crystal & symmetry & case & theory & volume per atom [Å³ per atom] \\
\hline
tetragonal Ga$_{4}$PAs$_{2}$Sb & I$\bar{4}$, tetragonal & -2% uniaxial deformation along [110] & DFT-r2SCAN & 23 \\
trigonal TiZrSSe$_{3}$ & P3m1, trigonal & - & DFT (LDA) & 21 \\
trigonal Sc$_{3}$LuO$_{6}$ & P3m1, trigonal & - & optPBE-vdW & 12 \\
tetragonal CuAg$_{2}$Pd & I4/mmm, tetragonal & - & DFT-r2SCAN & 15 \\